Simulation summary

rev-vdW-DF2 predicts that BaIn2Se4 (space group I422) has a hole effective mass (harmonic mean over directions) of 0.920 m0.

PBE0-1/3 predicts that monoclinic Li₂YScSe₂S₂ (space group P2/m) (remark: doubtful: it includes the strain energy of another functional's geometry) has a mixing energy relative to Li₂YScSe₄ and Li₂YScS₄ in the P2/m structure of 3.874 meV/atom.

LDA predicts that trigonal Rh₃P₃I₅Br (space group P31m) (remark: without LO-TO splitting) has a highest-frequency Γ mode without LO–TO splitting of 459 cm-1.

HSE06+D3(BJ) predicts that orthorhombic ZrGeS₃Se (space group Cmc2₁) has a mean atomic volume of 21.1 Å³/atom.

r2SCAN+D3(BJ)-ATM predicts that monoclinic Ba₃SiSe₃SO (space group Cm) (remark: doubtful) has an electron band mass of 0.82 m0.

r2SCAN gives trigonal Tl₂AgIrCl₆ (space group P-3m1) (at the lattice parameters of Cs₂AgIrCl₆) a calculated smallest direct gap of 2.343 eV.

r2SCAN predicts that orthorhombic BiCuO₄ (space group Cmmm) (biaxial ε∥ = -0.5%, (001) plane) (remark: without LO-TO splitting) has a highest-frequency Γ mode without LO–TO splitting of 619 cm-1.

r2SCAN gives rhombohedral K₂AlTlI₆ (space group R3) (at the lattice parameters of K₂ScTlI₆) an average nearest-neighbor distance of 3.025 angstrom and a ⟨d⟩ from the Al site to its 6 NNs of 2.806 angstrom.